Computed values

In5GaSn4 [P4/mmm]
functional: DFT (r2SCAN)
colour CIELAB (L*): 94
colour CIELAB (a*): 3
colour CIELAB (b*): -2
colour CIELAB (C*): 4